Calculated properties

We ran r2SCAN on Pd3Ni2 (P4/nmm, #129) and found that its magnetic moment is 0.54 μB/atom. When In4Co3Mg3 (Im-3m, #229) is calculated with r2SCAN (remark: the magnetic order is undecided), the magnetic moment is 0.00 μB/atom. We ran r2SCAN on B6Sb (R-3m) and found that its magnetic moment is 0.00 μB/atom. We ran r2SCAN on Y2Sr2CP2 (P4/nmm, #129) (remark: the magnetic order is undecided) and found that its magnetic moment is 0.05 μB/atom. We ran r2SCAN on ScZr3Fe2Ru2Sn4 (Pm) and found that its magnetic moment is 0.00 μB/atom. When ZrCaAs (I4/mmm, #139) is calculated with r2SCAN, the magnetic moment is 0.00 μB/atom. When Ti4Fe4Rh3Sn4 (P-43m) is calculated with r2SCAN, the magnetic moment is 0.18 μB/atom. We ran r2SCAN on TlGeSe3 (P3_1, #144) and found that its magnetic moment is 0.00 μB/atom.